DFT results

formula & space group & system & method & remark & result \\
\hline
indium & I4/mmm, tetragonal & body-centred tetragonal structure, in tension along [001], other stresses relaxed & r2SCAN meta-GGA & in r2SCAN the structure is unstable, or nearly so, even before it's strained & elastic strain energy per atom under a tensile strain of 15% 28.1 meV per atom; elastic strain energy per atom under a tensile strain of 17.5% 38.2 meV per atom; elastic strain energy per atom under a tensile strain of 20% 49.6 meV per atom; elastic strain energy per atom under a tensile strain of 22.5% 62.2 meV per atom; elastic strain energy per atom under a tensile strain of 25% 75.7 meV per atom; elastic strain energy per atom under a tensile strain of 27.5% 90.2 meV per atom \\
silica & P3$_1$21, trigonal & α-quartz prototype, biaxial tensile loading, ε$_{xx}$ = ε$_{yy}$, σ$_{zz}$ = 0, z ⊥ (10-10) & r2SCAN meta-GGA & - & E$_{strain}$ at 6.2% biaxial strain 34.2 meV per atom; E$_{strain}$ at 6.5% biaxial strain 37.5 meV per atom; E$_{strain}$ at 7% biaxial strain 44.7 meV per atom; E$_{strain}$ at 8% biaxial strain 61.7 meV per atom; E$_{strain}$ at 10% biaxial strain 105.9 meV per atom; E$_{strain}$ at 12% biaxial strain 163.4 meV per atom \\
aluminum nitride & P6$_3$mc, hexagonal & ordered alloy formed by replacing 1 out of every 6 Al atoms with B, hexagonal wurtzite, P31m-symmetric Al$_5$BN$_6$ cell with no net charge, shear deformation in the (10-10)[-12-10] system, otherwise stress-free & r2SCAN meta-GGA & - & strain energy at 19.2% shear strain 140.6 meV per atom; strain energy at 20.1% shear strain 151.0 meV per atom \\
gallium nitride & P6$_3$mc, hexagonal & wurtzite, (10-11)[-12-10] shear, all other stress components relaxed & r2SCAN meta-GGA & - & strain energy at 1.4% shear strain 0.8 meV per atom; strain energy at 3.5% shear strain 4.7 meV per atom; strain energy at 7% shear strain 19.0 meV per atom; strain energy at 10.5% shear strain 42.4 meV per atom; strain energy at 14% shear strain 74.6 meV per atom; strain energy at 17.5% shear strain 114.9 meV per atom \\
gallium oxide & C2/m, monoclinic & prototype: β-Ga2O3, cell: b < c < a, beta = 104°, compression ∥ [010], other σ$_{ij}$ = 0 & r2SCAN meta-GGA & past the first instability in r2SCAN & stored elastic energy at 12% strain in compression 175.2 meV per atom; stored elastic energy at 14% strain in compression 249.5 meV per atom; stored elastic energy at 16% strain in compression 341.4 meV per atom; stored elastic energy at 18% strain in compression 453.1 meV per atom; stored elastic energy at 20% strain in compression 587.9 meV per atom; stored elastic energy at 22% strain in compression 749.3 meV per atom \\
barium titanate & P4mm, tetragonal & tetragonal perovskite structure, in tension along [110], other stresses relaxed & r2SCAN meta-GGA & in r2SCAN the structure is unstable, or nearly so, even before it's strained & elastic strain energy per atom under a tensile strain of 45% 1216.8 meV per atom; elastic strain energy per atom under a tensile strain of 47.5% 1313.2 meV per atom; elastic strain energy per atom under a tensile strain of 50% 1409.0 meV per atom; elastic strain energy per atom under a tensile strain of 52.5% 1503.9 meV per atom \\
platinum dialuminide & Fm-3m, cubic & CaF2 prototype, tensile axis ∥ [100], all other σ$_{ij}$ = 0 & r2SCAN meta-GGA & past the first instability in r2SCAN & elastic strain energy per atom under a tensile strain of 25% 244.0 meV per atom; elastic strain energy per atom under a tensile strain of 27.5% 294.4 meV per atom; elastic strain energy per atom under a tensile strain of 30% 349.3 meV per atom; elastic strain energy per atom under a tensile strain of 32.5% 409.0 meV per atom; elastic strain energy per atom under a tensile strain of 35% 473.5 meV per atom; elastic strain energy per atom under a tensile strain of 37.5% 542.0 meV per atom \\
germanium & Fd-3m, cubic & pure shear stress on the (001) plane in the [110] direction & r2SCAN meta-GGA & - & strain energy at 1.4% shear strain 0.9 meV per atom; strain energy at 3.5% shear strain 5.8 meV per atom; strain energy at 7% shear strain 22.9 meV per atom; strain energy at 10.5% shear strain 50.5 meV per atom; strain energy at 14% shear strain 87.1 meV per atom; strain energy at 17.5% shear strain 132.0 meV per atom \\
silicon & Fd-3m, cubic & pure shear stress on the (111) plane in the [-1-12] direction & r2SCAN meta-GGA & - & strain energy at 21% shear strain 183.0 meV per atom \\
titanium disilicide & Fddd, orthorhombic & C54 structure, axes b < a < c, in compression along [001], other stresses relaxed & r2SCAN meta-GGA & past the first instability in r2SCAN & stored elastic energy at 16% strain in compression 625.6 meV per atom; stored elastic energy at 16.6% strain in compression 676.2 meV per atom; stored elastic energy at 18% strain in compression 796.8 meV per atom \\
LiTaO3 & R3c & LiNbO3-type structure, in tension along [2-1-10], other stresses relaxed & r2SCAN meta-GGA & - & elastic strain energy per atom under a tensile strain of 1% 0.6 meV per atom; elastic strain energy per atom under a tensile strain of 2.5% 4.0 meV per atom; elastic strain energy per atom under a tensile strain of 5% 15.9 meV per atom; elastic strain energy per atom under a tensile strain of 7.5% 34.3 meV per atom; elastic strain energy per atom under a tensile strain of 8.1% 39.5 meV per atom; elastic strain energy per atom under a tensile strain of 8.8% 44.9 meV per atom \\
ZnO & P63mc & wurtzite structure, in shear on (11-20) along [0001], other stresses relaxed & r2SCAN meta-GGA & past the first instability in r2SCAN & strain energy at 28% shear strain 108.7 meV per atom; strain energy at 29.4% shear strain 118.8 meV per atom; strain energy at 31.5% shear strain 133.3 meV per atom; strain energy at 35% shear strain 137.7 meV per atom \\
calcium fluoride & Fm-3m, cubic & CaF2 prototype, tensile axis ∥ [111], all other σ$_{ij}$ = 0 & r2SCAN meta-GGA & - & elastic strain energy per atom under a tensile strain of 1% 0.4 meV per atom; elastic strain energy per atom under a tensile strain of 2.5% 2.3 meV per atom; elastic strain energy per atom under a tensile strain of 5% 8.5 meV per atom; elastic strain energy per atom under a tensile strain of 7.5% 17.7 meV per atom; elastic strain energy per atom under a tensile strain of 10% 29.2 meV per atom \\
gallium arsenide & F-43m, cubic & ordered alloy formed by replacing 1 out of every 8 Ga atoms with Zn, cell formula Ga$_7$ZnAs$_8$, SG F-43m, charge 0, shear plane (111), shear direction [11-2], other σ$_{ij}$ = 0 & r2SCAN meta-GGA & - & strain energy at 1.4% shear strain 0.4 meV per atom; strain energy at 3.5% shear strain 2.5 meV per atom; strain energy at 7% shear strain 9.8 meV per atom; strain energy at 10.5% shear strain 21.8 meV per atom; strain energy at 14% shear strain 38.0 meV per atom; strain energy at 17.5% shear strain 58.1 meV per atom \\
strontium titanate & Pm-3m, cubic & Pm-3m perovskite, shear plane (110), shear direction [1-10], all other stresses zero & r2SCAN meta-GGA & in r2SCAN the structure is unstable, or nearly so, even before it's strained & strain energy at 21% shear strain 176.9 meV per atom; strain energy at 24.5% shear strain 231.3 meV per atom; strain energy at 28% shear strain 288.5 meV per atom; strain energy at 31.5% shear strain 347.6 meV per atom; strain energy at 35% shear strain 406.9 meV per atom; strain energy at 38.5% shear strain 465.6 meV per atom \\
silicon carbide & P6$_3$mc, hexagonal & polytype 4H, unconfined compression, loading axis [0001] & r2SCAN meta-GGA & past the first instability in r2SCAN & stored elastic energy at 24% strain in compression 1067.2 meV per atom; stored elastic energy at 26% strain in compression 1216.1 meV per atom; stored elastic energy at 28% strain in compression 1369.5 meV per atom; stored elastic energy at 30% strain in compression 1525.7 meV per atom \\
Mo & Im-3m & in biaxial tension in (111), equal strains in the plane, free along its normal & r2SCAN meta-GGA & past the first instability in r2SCAN & E$_{strain}$ at 6% biaxial strain 135.4 meV per atom; E$_{strain}$ at 8% biaxial strain 233.2 meV per atom; E$_{strain}$ at 10% biaxial strain 351.7 meV per atom; E$_{strain}$ at 12% biaxial strain 487.3 meV per atom; E$_{strain}$ at 14% biaxial strain 636.0 meV per atom; E$_{strain}$ at 16% biaxial strain 793.8 meV per atom \\
RuAl & Pm-3m & in compression along [110], other stresses relaxed & r2SCAN meta-GGA & run without spin, though a magnetic state lies lower at the highest stress; past the first instability in r2SCAN & stored elastic energy at 12% strain in compression 204.5 meV per atom; stored elastic energy at 14% strain in compression 272.5 meV per atom; stored elastic energy at 15% strain in compression 307.7 meV per atom; stored elastic energy at 16% strain in compression 342.4 meV per atom \\
lanthanum oxide & P-3m1, trigonal & A-type structure, in shear on (10-11) along [-12-10], other stresses relaxed & r2SCAN meta-GGA & the indices depend on the axes' setting, which may be turned 180° about c from the usual one & strain energy at 21% shear strain 46.4 meV per atom; strain energy at 24.5% shear strain 62.1 meV per atom; strain energy at 28% shear strain 78.9 meV per atom; strain energy at 31.5% shear strain 96.3 meV per atom; strain energy at 35% shear strain 113.9 meV per atom \\
iridium & Fm-3m, cubic & under [111] uniaxial tensile stress & r2SCAN meta-GGA & past the first instability in r2SCAN & elastic strain energy per atom under a tensile strain of 10% 223.9 meV per atom; elastic strain energy per atom under a tensile strain of 12.5% 323.4 meV per atom; elastic strain energy per atom under a tensile strain of 15% 427.9 meV per atom; elastic strain energy per atom under a tensile strain of 17.5% 533.9 meV per atom; elastic strain energy per atom under a tensile strain of 20% 639.2 meV per atom; elastic strain energy per atom under a tensile strain of 22.5% 741.8 meV per atom \\
rhodium & Fm-3m, cubic & one-dimensional strain normal to (100), laterally clamped & r2SCAN meta-GGA & run without spin, though a magnetic state lies lower at the highest stress & elastic strain energy per atom under a tensile strain of 1.2% 2.7 meV per atom; elastic strain energy per atom under a tensile strain of 3% 16.2 meV per atom; elastic strain energy per atom under a tensile strain of 6% 60.5 meV per atom; elastic strain energy per atom under a tensile strain of 9% 127.3 meV per atom \\
carbon & P6$_3$/mmc, hexagonal & graphitic phase, under uniaxial tensile stress along [10-10] & r²SCAN+rVV10 & - & elastic strain energy per atom under a tensile strain of 1% 2.8 meV per atom; elastic strain energy per atom under a tensile strain of 2.5% 17.5 meV per atom; elastic strain energy per atom under a tensile strain of 5% 67.4 meV per atom; elastic strain energy per atom under a tensile strain of 7.5% 145.3 meV per atom; elastic strain energy per atom under a tensile strain of 10% 246.4 meV per atom; elastic strain energy per atom under a tensile strain of 12.5% 365.8 meV per atom \\
NiAl & Pm-3m & in shear on (110) along [001], other stresses relaxed & r2SCAN meta-GGA & - & strain energy at 1.4% shear strain 0.9 meV per atom; strain energy at 3.5% shear strain 5.9 meV per atom; strain energy at 7% shear strain 23.4 meV per atom; strain energy at 10.5% shear strain 51.6 meV per atom; strain energy at 14% shear strain 88.6 meV per atom; strain energy at 17.5% shear strain 132.0 meV per atom \\
gold & Fm-3m, cubic & pure shear stress on the (001) plane in the [110] direction & r2SCAN meta-GGA & - & strain energy at 1.4% shear strain 0.3 meV per atom; strain energy at 3.5% shear strain 1.6 meV per atom; strain energy at 7% shear strain 5.8 meV per atom \\
titanium nitride & Fm-3m, cubic & pure shear stress on the (001) plane in the [100] direction & r2SCAN meta-GGA & - & strain energy at 21% shear strain 224.2 meV per atom; strain energy at 24.5% shear strain 298.7 meV per atom; strain energy at 28% shear strain 379.0 meV per atom; strain energy at 31.5% shear strain 461.4 meV per atom; strain energy at 35% shear strain 538.7 meV per atom \\
CoSi2 & Fm-3m & fluorite-type structure, in biaxial tension in (100), equal strains in the plane, free along its normal & r2SCAN meta-GGA & past the first instability in r2SCAN & E$_{strain}$ at 26% biaxial strain 953.8 meV per atom; E$_{strain}$ at 28% biaxial strain 1065.5 meV per atom; E$_{strain}$ at 30% biaxial strain 1176.8 meV per atom \\
nickel & Fm-3m, cubic & under [110] uniaxial tensile stress & DFT (PBEsol) & - & elastic strain energy per atom under a tensile strain of 10% 52.8 meV per atom; elastic strain energy per atom under a tensile strain of 12.5% 68.4 meV per atom \\
copper & Fm-3m, cubic & under [100] uniaxial tensile stress & r2SCAN meta-GGA & past the first instability in r2SCAN & elastic strain energy per atom under a tensile strain of 10% 34.2 meV per atom; elastic strain energy per atom under a tensile strain of 12.5% 54.0 meV per atom; elastic strain energy per atom under a tensile strain of 15% 78.0 meV per atom; elastic strain energy per atom under a tensile strain of 17.5% 106.3 meV per atom; elastic strain energy per atom under a tensile strain of 20% 138.2 meV per atom; elastic strain energy per atom under a tensile strain of 22.5% 173.4 meV per atom \\
tungsten & Im-3m, cubic & isotropic in-plane tensile strain, (111) orientation, out-of-plane lattice spacing optimized & r2SCAN meta-GGA & past the first instability in r2SCAN & E$_{strain}$ at 24% biaxial strain 1999.5 meV per atom \\
silicon nitride & P6$_3$/m, hexagonal & β-Si$_3$N$_4$ structure, uniaxial compression along [2-1-10], all other stress components relaxed & r2SCAN meta-GGA & the structure may change to another form before the highest stress & stored elastic energy at 25.5% strain in compression 591.2 meV per atom \\
ruthenium & P6$_3$/mmc, hexagonal & [2-1-10] compression with full transverse and shear relaxation & r2SCAN meta-GGA & - & stored elastic energy at 0.8% strain in compression 1.5 meV per atom; stored elastic energy at 2% strain in compression 9.4 meV per atom; stored elastic energy at 4% strain in compression 39.9 meV per atom; stored elastic energy at 6% strain in compression 95.7 meV per atom; stored elastic energy at 8% strain in compression 181.0 meV per atom; stored elastic energy at 10% strain in compression 300.0 meV per atom \\
zirconium nitride & Fm-3m, cubic & pure shear stress on the (111) plane in the [11-2] direction & r2SCAN meta-GGA & past the first instability in r2SCAN & strain energy at 28% shear strain 449.4 meV per atom; strain energy at 31.5% shear strain 543.9 meV per atom; strain energy at 35% shear strain 642.5 meV per atom; strain energy at 38.5% shear strain 741.7 meV per atom; strain energy at 42% shear strain 843.9 meV per atom; strain energy at 45.5% shear strain 950.4 meV per atom \\